First-principles data

Crystal, Symmetry, Functional, E_f [eV atom⁻¹]
monoclinic Ag2Sc2NpS6, C2/m, r2SCAN meta-GGA, -1.53
orthorhombic Ca6Rh2Au, Immm, r2SCAN meta-GGA, -0.42
hexagonal Hf3Rh2Sn3, P-62m, r2SCAN meta-GGA, -0.61
monoclinic Na2PdF5, C2/m, r2SCAN meta-GGA, -2.28